| formula | symmetry | case | method | remark | result |
|---|---|---|---|---|---|
| Bi_i in a-SiCN:H ([H] = 39 at.%) | - | midgap Fermi level | r2SCAN+rVV10 on r2SCAN geometries | not checked against measurements; the glass is a bond-switching model | energetically favored charge state 0.00 e |
| Ca atom inserted into amorphous SiO2 | - | midgap Fermi level | PBEsol on r2SCAN geometries | not checked against measurements; a learned potential made the glass | energetically favored charge state 2 e |
| Na atom inserted into amorphous Al2SiO5 | - | midgap Fermi level | PBEsol on r2SCAN geometries | not checked against measurements; a learned potential made the glass | energetically favored charge state 1 e |
| Cs_i in a-SiCN:H ([H] = 39 at.%) | - | midgap Fermi level | r2SCAN+rVV10 on r2SCAN geometries | not checked against measurements; the glass is a bond-switching model | energetically favored charge state 1 e |
| one Al interstitial in FSG (SiOF) with 7% F | - | midgap Fermi level | PBEsol on r2SCAN geometries | not checked against measurements; the glass is a bond-switching model | energetically favored charge state 1 e |
| calcium interstitial in amorphous SiBCN with 8% hydrogen | - | midgap Fermi level | r2SCAN+rVV10 on r2SCAN geometries | not checked against measurements; the glass is a bond-switching model; no lower charge was tried; the guest binds to a flaw of the glass in some cells | energetically favored charge state 0.00 e |
| Li_i in Si-rich a-SiN:H with 13 at.% H | - | midgap Fermi level | HSE06 on r2SCAN geometries | not checked against measurements; the glass is a bond-switching model | energetically favored charge state 1 e |
| interstitial Sr in OSG (SiCOH) (a quarter of bridging linkages CH2) | - | midgap Fermi level | PBEsol on r2SCAN geometries | not checked against measurements; the glass is a bond-switching model | energetically favored charge state 2 e |
| an extra Na atom in hydrogenated amorphous silicon carbonitride (SiCN:H) with 39% H | - | Fermi level at mid-gap | r2SCAN+rVV10 on r2SCAN geometries | not checked against measurements; the glass is a bond-switching model | energetically favored charge state 1 e |
| densified a-SiO2 with one extra Zn atom | - | midgap Fermi level | PBEsol on r2SCAN geometries | not checked against measurements; the glass is a bond-switching model; no lower charge was tried | energetically favored charge state 0.00 e |
| cubic GaAs | F-43m, no. 216 | vacant Ga site at the As-core 90° Shockley partial dislocation, Burgers vector 1/6⟨112⟩, line along ⟨110⟩, glide plane (111), core structure: glide set, with the double-period reconstruction, one defect per 16.0 Å of line | HSE06 on r2SCAN geometries | not checked against measurements | lowest-formation-energy charge state in the dislocation core, EF at midgap -3 e; lowest-formation-energy charge state in the bulk crystal, EF at midgap -2 e; ε(+3/+1) − E_VBM in the bulk 0.19 eV; ε(+1/-2) − E_VBM in the bulk 0.51 eV; ε(-2/-3) − E_VBM in the bulk 0.71 eV |
| Tl atom inserted into amorphous Si3N4 | - | midgap Fermi level | DD-PBE0 on r2SCAN geometries | not checked against measurements; a learned potential made the glass; the guest binds to a flaw of the glass in some cells | energetically favored charge state 1 e |
| an extra Ru atom in hydrogenated amorphous silicon, with 10% H | - | Fermi level at mid-gap | DD-PBE0 on r2SCAN geometries | not checked against measurements; a learned potential made the glass | energetically favored charge state 0.00 e |
| an extra Cs atom in amorphous InGaZnO4 | - | Fermi level at mid-gap | PBEsol on r2SCAN geometries | not checked against measurements; a learned potential made the glass | energetically favored charge state 1 e |
| extra Na atom in phosphosilicate glass with one P to eight Si | - | midgap Fermi level | DD-PBE0 on r2SCAN geometries | not checked against measurements; the glass is a bond-switching model | energetically favored charge state 1 e |
| cubic Si | Fd-3m, no. 227 | Ni_Si at a Lomer edge dislocation, Burgers vector 1/2⟨110⟩, line along ⟨110⟩, glide plane (001), core structure: 5/7 ring, one defect per 15.4 Å of line | HSE06 on r2SCAN geometries | not checked against measurements; the crystal between the cell's cores is strongly sheared | lowest-formation-energy charge state in the dislocation core, EF at midgap 0.00 e; lowest-formation-energy charge state in the bulk crystal, EF at midgap -1 e; ε(0/-1) − E_VBM,bulk at the core 0.59 eV; ε(+1/0) − E_VBM in the bulk 0.12 eV; ε(0/-1) − E_VBM in the bulk 0.57 eV; ε(-1/-2) − E_VBM in the bulk 1.09 eV |
| Na atom inserted into amorphous Zr2Al2O7 | - | midgap Fermi level | r2SCAN+rVV10 on r2SCAN geometries | not checked against measurements; a learned potential made the glass | energetically favored charge state 1 e |
| an extra Mg atom in amorphous LaAlO3 | - | Fermi level at mid-gap | HSE06 on r2SCAN geometries | not checked against measurements; a learned potential made the glass | energetically favored charge state 2 e |
| Ni_i in a-SiCN:H ([H] = 39 at.%) | - | midgap Fermi level | PBEsol on r2SCAN geometries | not checked against measurements; the glass is a bond-switching model | energetically favored charge state 0.00 e |
| Na atom inserted into amorphous ZrO2 | - | midgap Fermi level | HSE06 on r2SCAN geometries | not checked against measurements; a learned potential made the glass | energetically favored charge state 1 e |
| interstitial Sn in OSG (SiCOH) (a quarter of bridging linkages CH2) | - | midgap Fermi level | HSE06 on r2SCAN geometries | not checked against measurements; the glass is a bond-switching model; no lower charge was tried | energetically favored charge state 0.00 e |
| La atom inserted into amorphous Si2N2O | - | midgap Fermi level | HSE06 on r2SCAN geometries | not checked against measurements; a learned potential made the glass; the guest binds to a flaw of the glass in some cells | energetically favored charge state 1 e |
| Sb atom inserted into amorphous Si3N4 | - | midgap Fermi level | DD-PBE0 on r2SCAN geometries | not checked against measurements; a learned potential made the glass; the guest binds to a flaw of the glass in some cells | energetically favored charge state 1 e |
| an extra Al atom in amorphous In2O3 | - | Fermi level at mid-gap | DFT-r2SCAN | not checked against measurements; a learned potential made the glass | energetically favored charge state 3 e |